Calculated properties

Compound & Symmetry & Functional & Result \\
\hline
Sr₂RhIrIn₄ & Amm2 & DFT-r2SCAN & ε″ (interband, 0.5 eV) 46; ε″ (interband, 0.75 eV) 33; ε″ (interband, 1 eV) 25; ε″ (interband, 1.25 eV) 23; ε″ (interband, 1.5 eV) 20; ε″ (interband, 2 eV) 11 \\
LaNiAuAl₂ & P4/nmm & DFT-r2SCAN & ε″ (interband, 0.5 eV) 83; ε″ (interband, 0.75 eV) 51; ε″ (interband, 1 eV) 32; ε″ (interband, 1.25 eV) 21; ε″ (interband, 1.5 eV) 16; ε″ (interband, 2 eV) 13 \\
YCuBN & P4/nmm & DFT-r2SCAN & ε″ (interband, 3 eV) 3.5; ε″ (interband, 5 eV) 6.5 \\
VMnRuAl & F-43m & DFT-r2SCAN & ε″ (interband, 0.5 eV) 25; ε″ (interband, 0.75 eV) 27; ε″ (interband, 1 eV) 34; ε″ (interband, 1.25 eV) 30; ε″ (interband, 1.5 eV) 34; ε″ (interband, 2 eV) 35 \\
MgIrZnSi & P6₃mc & DFT-r2SCAN & ε″ (interband, 3 eV) 12; ε″ (interband, 5 eV) 10 \\
SrAu₃Sb & Cmcm & r²SCAN+rVV10 & ε″ (interband, 0.5 eV) 51; ε″ (interband, 0.75 eV) 64; ε″ (interband, 1 eV) 45; ε″ (interband, 1.25 eV) 40; ε″ (interband, 1.5 eV) 26; ε″ (interband, 2 eV) 14 \\
Zr₄Au₃In & P4/mmm & DFT-r2SCAN & ε″ (interband, 0.5 eV) 78; ε″ (interband, 0.75 eV) 47; ε″ (interband, 1 eV) 27; ε″ (interband, 1.25 eV) 20; ε″ (interband, 1.5 eV) 13; ε″ (interband, 2 eV) 11 \\
Mg12AgIn3 & P4/mmm & DFT-r2SCAN & ε″ (interband, 3 eV) 5.6; ε″ (interband, 5 eV) 1.0 \\
LaMgCuGe₂ & I-4m2 & DFT-r2SCAN & ε″ (interband, 3 eV) 15; ε″ (interband, 5 eV) 8.8 \\
Sr₂ZnSn₃ & P6₃/mmc & DFT-r2SCAN & ε″ (interband, 0.5 eV) 2.9; ε″ (interband, 0.75 eV) 3.2; ε″ (interband, 1 eV) 4.7; ε″ (interband, 1.25 eV) 10; ε″ (interband, 1.5 eV) 20; ε″ (interband, 2 eV) 30 \\
Ni₂IrPt₂ & R-3m & DFT-r2SCAN & ε″ (interband, 3 eV) 13; ε″ (interband, 5 eV) 5.1 \\
ordered Mg₀.₁₈₇₅Zn₀.₈₁₂₅ & Amm2 & DFT-r2SCAN & ε″ (interband, 0.5 eV) 225; ε″ (interband, 0.75 eV) 112; ε″ (interband, 1 eV) 55; ε″ (interband, 1.25 eV) 28; ε″ (interband, 1.5 eV) 15; ε″ (interband, 2 eV) 9.2 \\
Sc₂Ru₄Al₃ & P-3m1 & DFT-r2SCAN & ε″ (interband, 0.5 eV) 47; ε″ (interband, 0.75 eV) 32; ε″ (interband, 1 eV) 16; ε″ (interband, 1.25 eV) 21; ε″ (interband, 1.5 eV) 31; ε″ (interband, 2 eV) 23 \\
MgTiPdPt & F-43m & DFT-r2SCAN & ε″ (interband, 0.5 eV) 130; ε″ (interband, 0.75 eV) 55; ε″ (interband, 1 eV) 23; ε″ (interband, 1.25 eV) 18; ε″ (interband, 1.5 eV) 17; ε″ (interband, 2 eV) 12 \\
TiCuGaGe & P4/nmm & DFT-r2SCAN & ε″ (interband, 0.5 eV) 52; ε″ (interband, 0.75 eV) 43; ε″ (interband, 1 eV) 30; ε″ (interband, 1.25 eV) 20; ε″ (interband, 1.5 eV) 19; ε″ (interband, 2 eV) 19 \\
DyPd₂Si₂ & I4/mmm & DFT-r2SCAN & ε″ (interband, 3 eV) 7.5; ε″ (interband, 5 eV) 6.9 \\
Y₃RhIr₂In₂Sn & Amm2 & DFT-r2SCAN & ε″ (interband, 0.5 eV) 61; ε″ (interband, 0.75 eV) 50; ε″ (interband, 1 eV) 35; ε″ (interband, 1.25 eV) 22; ε″ (interband, 1.5 eV) 20; ε″ (interband, 2 eV) 12 \\
LaNi₄Ga₈ & I4/mmm & DFT-r2SCAN & ε″ (interband, 3 eV) 17; ε″ (interband, 5 eV) 12 \\
Nb₈Ga & Fmmm & DFT-r2SCAN & ε″ (interband, 0.5 eV) 172; ε″ (interband, 0.75 eV) 113; ε″ (interband, 1 eV) 78; ε″ (interband, 1.25 eV) 54; ε″ (interband, 1.5 eV) 38; ε″ (interband, 2 eV) 23 \\
Y₃AsSe₂ & Immm & DFT-r2SCAN & ε″ (interband, 0.5 eV) 7.4; ε″ (interband, 0.75 eV) 12; ε″ (interband, 1 eV) 3.6; ε″ (interband, 1.25 eV) 1.8; ε″ (interband, 1.5 eV) 1.3; ε″ (interband, 2 eV) 1.2 \\
chromium monophosphide & P6₃/mmc & DFT-r2SCAN & ε″ (interband, 3 eV) 11; ε″ (interband, 5 eV) 11 \\
CoCuZnGa & P4mm & DFT-r2SCAN & ε″ (interband, 3 eV) 13; ε″ (interband, 5 eV) 10 \\
Pr₂Co₂SiC & Immm & DFT-r2SCAN & ε″ (interband, 0.5 eV) 64; ε″ (interband, 0.75 eV) 45; ε″ (interband, 1 eV) 28; ε″ (interband, 1.25 eV) 26; ε″ (interband, 1.5 eV) 22; ε″ (interband, 2 eV) 18 \\
Y₃Pd₁₂In & P4/mmm & DFT-r2SCAN & ε″ (interband, 3 eV) 19; ε″ (interband, 5 eV) 8.9 \\
Sc₅Zr₄Ag & P4/mmm & DFT-r2SCAN & ε″ (interband, 0.5 eV) 90; ε″ (interband, 0.75 eV) 60; ε″ (interband, 1 eV) 38; ε″ (interband, 1.25 eV) 30; ε″ (interband, 1.5 eV) 22; ε″ (interband, 2 eV) 17 \\
Ca₂ZnIn & Fm-3m & DFT-r2SCAN & ε″ (interband, 0.5 eV) 51; ε″ (interband, 0.75 eV) 17; ε″ (interband, 1 eV) 10; ε″ (interband, 1.25 eV) 8.7; ε″ (interband, 1.5 eV) 12; ε″ (interband, 2 eV) 12 \\
CaCu₂Ge₂ & P4/nmm & DFT-r2SCAN & ε″ (interband, 3 eV) 8.8; ε″ (interband, 5 eV) 7.8 \\
CuGaTiTe₃ & P2₁/m & r²SCAN+rVV10 & ε″ (interband, 0.5 eV) 13; ε″ (interband, 0.75 eV) 16; ε″ (interband, 1 eV) 13; ε″ (interband, 1.25 eV) 15; ε″ (interband, 1.5 eV) 19; ε″ (interband, 2 eV) 21 \\
L12 YbIn₃ & - & DFT-r2SCAN & ε″ (interband, 3 eV) 6.4; ε″ (interband, 5 eV) 4.9 \\
ordered AcMg₀.₇₅Cd₀.₂₅ & P4/mmm & DFT-r2SCAN & ε″ (interband, 0.5 eV) 28; ε″ (interband, 0.75 eV) 32; ε″ (interband, 1 eV) 36; ε″ (interband, 1.25 eV) 37; ε″ (interband, 1.5 eV) 32; ε″ (interband, 2 eV) 23 \\
Ba₂SrYSe₄ & P2/m & r²SCAN+rVV10 & ε″ (interband, 0.5 eV) 0.12; ε″ (interband, 0.75 eV) 1.4; ε″ (interband, 1 eV) 0.80; ε″ (interband, 1.25 eV) 0.41; ε″ (interband, 1.5 eV) 0.30; ε″ (interband, 2 eV) 0.19 \\
HfNb₂Ga₂ & P4/mbm & DFT-r2SCAN & ε″ (interband, 0.5 eV) 32; ε″ (interband, 0.75 eV) 27; ε″ (interband, 1 eV) 22; ε″ (interband, 1.25 eV) 23; ε″ (interband, 1.5 eV) 18; ε″ (interband, 2 eV) 16 \\